DFT results

- D019 Ti₃In: DFT (LDA) (remark: doubtful: the average over energy may be far from the value at the Fermi level itself, and can even change the other way) D(E) averaged from about 0.4 eV below to about 0.4 eV above EF 1.305 states/eV per atom
- beta′-Mg₉Si₅, substitutional Al impurity at the Si site (site 2 of 3), 1 out of 10: DFT (PBEsol) D(E) averaged from about 0.4 eV below to about 0.4 eV above EF 0.217 states/eV per atom
- TaCrB₄ (P6/mmm), substitutional Cu impurity at the Cr site, 1 out of 4: DFT (r2SCAN) D(E) averaged from about 0.4 eV below to about 0.4 eV above EF 0.188 states/eV per atom, spin polarisation near the Fermi level 17.98 %, M_tot per cell 7.326 μB, highest spin magnetic moment among all atomic sites 2.488 μB
- VNb₂TaC₄ (R-3m): DFT (r2SCAN) D(E) averaged from about 0.4 eV below to about 0.4 eV above EF 0.404 states/eV per atom
- Ni₅As₂ (C2/c), neutral Ni vacancy (11-fold site), 28-atom supercell: DFT (r2SCAN) D(E) averaged from about 0.4 eV below to about 0.4 eV above EF 0.632 states/eV per atom
- Na₂TcI₆ (R-3), substitutional Te impurity at the I site, 1 out of 24: rVV10 D(E) averaged from about 0.4 eV below to about 0.4 eV above EF 0.771 states/eV per atom
- Y2IrRh (Fm-3m), Ag substituting for Ir, 1 in 8: r²SCAN+SOC D(E) averaged from about 0.4 eV below to about 0.4 eV above EF 0.418 states/eV per atom
- MgY₂ScC (P4/mmm), substitutional Cd impurity at the Sc site, 1 out of 6: hybrid DFT (HSE06) D(E) averaged from about 0.4 eV below to about 0.4 eV above EF 0.606 states/eV per atom
- Rh7Pd (Fm-3m), Zn substituting for Pd, 1 in 4: DFT (r2SCAN) D(E) averaged from about 0.4 eV below to about 0.4 eV above EF 1.406 states/eV per atom
- Ni3Ti-type TiPt₃, substitutional Au impurity at the Pt site (site 1 of 2), x_Au = 8.33%: r²SCAN-L D(E) averaged from about 0.4 eV below to about 0.4 eV above EF 0.627 states/eV per atom
- Sr6NbO8 (Fm-3m): hybrid DFT (HSE06) D(E) averaged from about 0.4 eV below to about 0.4 eV above EF 0.398 states/eV per atom
- Ta₂Se (P4/nmm), substitutional Pb impurity at the Ta site (13-fold site), 1 out of 16: r²SCAN+rVV10+SOC D(E) averaged from about 0.4 eV below to about 0.4 eV above EF 0.456 states/eV per atom
- La₂Cu₂O₅ (Pbam), substitutional Na impurity at the La site, 1 out of 8: hybrid DFT (HSE06) D(E) averaged from about 0.4 eV below to about 0.4 eV above EF 0.141 states/eV per atom
- Pd₃AuBi₆Sb₂ (R-3), substitutional Ag impurity at the Au site, 1 out of 4: optB88-vdW D(E) averaged from about 0.4 eV below to about 0.4 eV above EF 0.441 states/eV per atom
- fluorite PuO₂, substitutional P impurity at the O site, x_P = 12.5%: PBEsol+U (remark: doubtful: the cells may be in different spin or electronic states, so their differences needn't come from the stated change) D(E) averaged from about 0.4 eV below to about 0.4 eV above EF 0.704 states/eV per atom, spin polarisation near the Fermi level 56.88 %, M_tot per cell 18 μB, highest spin magnetic moment among all atomic sites 4.007 μB
- Cs2PbCrCl6 (I4/m), Sb substituting for Pb, 1 in 4: AM05 D(E) averaged from about 0.4 eV below to about 0.4 eV above EF 0.166 states/eV per atom, spin polarisation near the Fermi level 99.09 %, M_tot per cell 17 μB, highest spin magnetic moment among all atomic sites 3.664 μB